Calculated properties

- a-In–Ga–Zn–O with cation ratio In:Ga:Zn = 3:1:2, In atom (bonded to 6 O; 3.39 Å from the defect) at an O vacancy holding two H (charge 0; as two H on metals; the missing O was bonded to 2 In and 1 Ga; nearest metals Ga at 1.8 Å, In at 2.1 Å, In at 2.4 Å, Ga at 3.4 Å and Zn at 3.5 Å): r2SCAN (remark: not checked against measurements; a learned potential made the glass; with the core hole its sign may differ) In 1s BE shift (initial state only) vs. mean In BE of the defect-free film 0.10 eV, ΔE$_{B}$(In 1s, initial state) with respect to the same site in the defect-free cell -0.07 eV
- a-In–Ga–Zn–O with cation ratio In:Ga:Zn = 2:1:2, In atom (neighbours O at 2.08, 2.13, 2.19, 2.26, 2.28 and 2.29 Å; nearest metal Ga at 3.00 Å; 3.1 Å from the defect) at interstitial H (charge +1; as a hydroxyl; nearest metals Ga at 2.3 Å, Ga at 2.3 Å, Zn at 2.7 Å, In at 2.8 Å and Zn at 3.0 Å): r2SCAN (remark: not checked against measurements; a learned potential made the glass; without the cell's charged background, about 0.2 eV higher per unit of positive charge; with the core hole its sign may differ) In 1s BE shift (initial state only) vs. mean In BE of the defect-free film -0.08 eV, ΔE$_{B}$(In 1s, initial state) with respect to the same site in the defect-free cell 0.31 eV
- amorphous In2O3, In atom (bonded to 5 O; 3.95 Å from the defect) at an O vacancy holding two H (charge +2; as one H on metal and a hydroxyl; the missing O was bonded to 4 In; nearest metals In at 1.9 Å, In at 2.2 Å, In at 2.3 Å, In at 2.5 Å and In at 3.7 Å): r2SCAN (remark: not checked against measurements; a learned potential made the glass; without the cell's charged background, about 0.2 eV higher per unit of positive charge; with the core hole its sign may differ) In 1s BE shift (initial state only) vs. mean In BE of the defect-free film 0.08 eV, ΔE$_{B}$(In 1s, initial state) with respect to the same site in the defect-free cell 0.06 eV
- a-In–Ga–Zn–O with cation ratio In:Ga:Zn = 2:2:1, In atom (with a share of the trapped electrons; neighbours O at 2.17, 2.18, 2.20, 2.29 and 2.34 Å; nearest metal In at 2.83 Å; 4.95 Å from the defect) at interstitial H (charge -1; as a hydroxyl; nearest metals Ga at 2.4 Å, Zn at 2.4 Å, Ga at 2.6 Å, In at 2.8 Å and Zn at 2.9 Å): r2SCAN (remark: not checked against measurements; a learned potential made the glass; it may ionize in a larger cell; metals trap two of the electrons, and in HSE06 such forms are almost never as stable as charge +1; without the cell's charged background, about 0.2 eV higher per unit of positive charge; with the core hole its sign may differ) In 1s BE shift (initial state only) vs. mean In BE of the defect-free film 0.34 eV, ΔE$_{B}$(In 1s, initial state) with respect to the same site in the defect-free cell -0.20 eV
- InGaZnO$_{4}$ in the amorphous phase, In atom (bonded to 5 O; 3.27 Å from the defect) at an O vacancy holding one H (charge -1; as H on metal; the missing O was bonded to 1 In and 3 Zn; nearest metals In at 1.4 Å, Zn at 2.2 Å, Zn at 2.4 Å, Zn at 3.0 Å and In at 3.2 Å): r2SCAN (remark: not checked against measurements; a learned potential made the glass; metals trap two of the electrons, and in HSE06 such forms are almost never as stable as charge +1; includes a lasting rearrangement of the glass; without the cell's charged background, about 0.2 eV higher per unit of positive charge; with the core hole its sign may differ) In 1s BE shift (initial state only) vs. mean In BE of the defect-free film 0.30 eV, ΔE$_{B}$(In 1s, initial state) with respect to the same site in the defect-free cell -0.03 eV
- amorphous In-Ga oxide (In:Ga = 1:1), In atom (neighbours O at 2.00, 2.04, 2.23 and 2.39 Å; H at 1.81 Å; nearest metal Ga at 3.26 Å; 1.63 Å from the defect) at an O vacancy holding one H (charge -1; as H on metal; the missing O was bonded to 3 In; nearest metals In at 1.6 Å, In at 2.1 Å, Ga at 3.1 Å, In at 3.5 Å and In at 3.6 Å): r2SCAN (remark: not checked against measurements; a learned potential made the glass; it may ionize in a larger cell; metals trap two of the electrons, and in HSE06 such forms are almost never as stable as charge +1; without the cell's charged background, about 0.2 eV higher per unit of positive charge; with the core hole its sign may differ) In 1s BE shift (initial state only) vs. mean In BE of the defect-free film 0.20 eV, ΔE$_{B}$(In 1s, initial state) with respect to the same site in the defect-free cell 0.54 eV
- amorphous In-Ga-Zn oxide (In:Ga:Zn = 5:1:3), In atom (bonded to 5 O; to 4 O without the defect; 2.55 Å from the defect) at interstitial H (charge -1; as a hydroxyl; nearest metals Zn at 2.4 Å, In at 2.6 Å, Zn at 2.6 Å, In at 2.7 Å and Zn at 2.9 Å): r2SCAN (remark: not checked against measurements; a learned potential made the glass; it may ionize in a larger cell; metals trap two of the electrons, and in HSE06 such forms are almost never as stable as charge +1; includes a lasting rearrangement of the glass; without the cell's charged background, about 0.2 eV higher per unit of positive charge; with the core hole its sign may differ) In 1s BE shift (initial state only) vs. mean In BE of the defect-free film -0.16 eV, ΔE$_{B}$(In 1s, initial state) with respect to the same site in the defect-free cell -0.47 eV
- amorphous In-Ga-Zn oxide (In:Ga:Zn = 5:1:6), In atom (bonded to 4 O; to 5 O without the defect; 2.28 Å from the defect) at an O vacancy (charge 0; the missing O was bonded to 2 In and 2 Zn; nearest metals In at 1.6 Å, Zn at 1.8 Å, Zn at 2.1 Å, In at 2.3 Å and Ga at 3.7 Å): r2SCAN (remark: not checked against measurements; a learned potential made the glass; with the core hole its sign may differ) In 1s BE shift (initial state only) vs. mean In BE of the defect-free film -0.01 eV, ΔE$_{B}$(In 1s, initial state) with respect to the same site in the defect-free cell 0.41 eV